Formula; Symmetry; Case; Method; Remark; Result
Cl5Cs2FIr; I4mm; (100) surface, 14.2-Å-thick slab; DFT-PBEsol; -; work function 5.85 eV
AsFe2Ni10P; I4/mmm; -; WC; -; net magnetic moment μ 0.68 μB/atom
Heusler ScPd2In; Fm-3m; (110) surface, 4.6 Å film; rVV10; -; work function 4.11 eV
In4GaAlN6 (indium gallium aluminum nitride); R3; germanium-on-indium substitution (Ge(In)) (site 2 of 2), substituted fraction x = 1/8; r2SCAN+rVV10; -; energy of substitution 1.05 eV
moncheite (platinum ditelluride); -; -; DFT-r2SCAN; -; DOS within ~0.4 eV of E_F 0.357 states/eV per atom
Ti-Ru-Cu compound Ti3RuCu2; P4/mmm; -; DFT-r2SCAN; -; "unit-cell edge length a 3.073 angstrom; unit cell dimension c 9.134 angstrom"
silver(I) tricyanomethanide (AgC4N3); Ima2; arsenic-on-carbon substitution (As(C)) (site 3 of 3), substituted fraction x = 1/32; DFT-r2SCAN; -; "M_tot per cell 1 μ_B; largest on-site spin moment 0.369 μ_B"
Pd-Zn-In compound PdZnIn4; P4/mmm; (101) surface, 7.4-Å-thick slab; DFT-r2SCAN; -; work function 4.10 eV
BGaIn2P4; Pm; neutral missing phosphorus atom (V(P)) (site 4 of 4), 32-atom supercell, referenced to the pure elements; DFT-PBEsol; -; formation energy E_f 1.51 eV
CuBC4N4; P-43m; Zr substituting for Cu, 1 in 4; DFT-r2SCAN; doubtful: the run may have ended in a false, metastable or unconverged electronic or spin state; calculated energy separation between the highest filled and lowest empty states 0.000 eV
Cl6Hg3S2Zr; P21/c; neutral chlorine antisite on the sulfur site (Cl(S)), 48-atom supercell; DFT-r2SCAN; -; "calculated widest gap in the density of states around E_F 1.970 eV; calculated energy separation between the highest filled and lowest empty states 0.654 eV"
TiPtSi (titanium platinum silicide); P63mc; neutral titanium antisite on the silicon site (Ti(Si)), 36-atom supercell, referenced to the pure elements; DFT-HSE06; doubtful: it includes the strain energy of another functional's geometry; formation energy E_f 2.09 eV
Li3H3N2; Pm; neutral N interstitial, 32-atom cell; DFT-PBEsol; -; maximum atomic displacement in the host lattice 0.970 angstrom
Cd3Mg2S4Te; R3m; -; DFT-r2SCAN; -; ΔH_f -1.01 eV atom⁻¹
As2Ga5PSb2; I-4m2; (100) surface, 8.2-Å-thick slab; SOGGA; -; valence band maximum below the vacuum level 4.59 eV
C3Hf2NTi2; R-3m; neutral missing hafnium atom (V(Hf)), 32-atom supercell; DFT-r2SCAN; -; "mean radial shift ⟨Δr⟩ of the defect's first neighbours (negative if inward) 0.075 angstrom; maximum atomic displacement in the host lattice 0.085 angstrom"
Ca3Pd4Sn2; C2/m; (010) surface, 6.8 Å film; DFT-r2SCAN; -; work function 3.63 eV
Pt-Sn compound Pt3Sn4; R-3m; neutral missing platinum atom (V(Pt)) (next to 1 Pt and 7 Sn), 28-atom supercell, Sn-rich conditions; LAK; doubtful: it includes the strain energy of another functional's geometry; formation energy E_f 0.67 eV
CaAu5GaGe (calcium gold gallium germanide); Imm2; -; DFT-r2SCAN; -; "calculated density 12.28 g/cc; average nearest-neighbor distance ⟨d_NN⟩ 2.596 angstrom; unit-cell edge length a 4.140 angstrom; b-axis length 7.326 angstrom; unit cell dimension c 10.41 angstrom; avg. distance from Ga to its 7 NNs 2.662 angstrom"
S5Se3VW3; P3m1; neutral missing tungsten atom (Va(W)) (site 2 of 3), 36-atom supercell, referenced to the pure elements; SevenNet-l3i5 (machine-learned potential); doubtful: it includes the strain energy of another functional's geometry; formation energy E_f 4.68 eV
Zn-Al compound ZnAl; P4/mmm; (110) surface, 11.9-Å-thick slab; DFT-PBEsol; -; DOS within ~0.2 eV of E_F 0.384 states/eV per atom
AuAgBiSe3 (gold silver bismuth selenide); P21/m; -; DFT-r2SCAN; doubtful: it includes the strain energy of another functional's geometry; ΔH_f -0.16 eV atom⁻¹
MoNbS2Se2; Pmm2; neutral interstitial oxygen atom (O(i)), 24-atom supercell; GFN1-xTB (tight binding); -; DOS within ~0.4 eV of E_F 0.744 states/eV per atom
BaPb2S3 (barium lead sulfide); P-3m1; -; DFT-PBEsol; -; "calculated widest gap in the density of states around E_F 1.039 eV; calculated energy separation between the highest filled and lowest empty states 1.039 eV"
plutonium diantimonide (PuSb2); Cmce; (110) surface, 6.5-Å-thick slab; DFT-PBEsol; -; surface energy per unit area 0.78 J/m²
Al2CSc4SiZr2; I4/mmm; -; PET-OMAD-S (machine-learned potential); -; "v_t (polycrystal) 3.754 km s⁻¹; θ_D from the mean sound velocity 453.8 K"
Y-Rh-Bi compound YRhBi2; P4/nmm; (100) surface, 4.5-Å-thick slab; DFT-HSE06; doubtful; calculated minimum direct energy gap 0.347 eV
delta′-Ti2N; I41/amd; Se substituting for N, 1 in 10; r2SCAN+SOC; -; DOS within ~0.4 eV of E_F 0.513 states/eV per atom
Al2Ga2S2Se3Te; P1; -; DFT (LDA); doubtful: it includes the strain energy of another functional's geometry; mixing energy relative to GaAlSSe2 and GaAlSTe2 in the Cc structure 2.880 meV/atom
Ca-Sc-Cu compound Ca2ScCu9; C2/m; (100) surface, 4.1-Å-thick slab; DFT-PBEsol; doubtful; DOS within ~0.2 eV of E_F 0.600 states/eV per atom
La3MnGa3Ge2; P-62m; -; WC; not the ground state; net magnetic moment μ 0.30 μB/atom
SSeZr; P2/m; freestanding sheet, 2L; vdW-DF; -; electron band mass 0.41 m0